Simulation summary

formula	system	theory	remark	imaginary frequency ν‡ with the rest of the glass network frozen [cm^-1]	distance between the attacked B and the leaving O [Å]	distance from the molecule-derived S to the attacked B site [Å]	interatomic distance between the reacting molecule's S and the migrating H [Å]	leaving O–transferred H separation [Å]
BPSG with an atomic ratio B:P:Si = 3:2:14 (modeled as Si28B6P4O75)	reaction B-O + H2S → B-SH + H-O of one molecule with one B-O bond, one low-TS site: 1.37 Å B–O bond, target B with 3 O nearest neighbours, departing O with 1 B and 1 Si nearest neighbours at an angle of 118° to the bond, at the saddle point	r2SCAN+rVV10	the glass is a bond-switching model; the attacked bond doesn't fully break; a higher saddle may lie on the way	875	1.58	2.10	1.71	1.17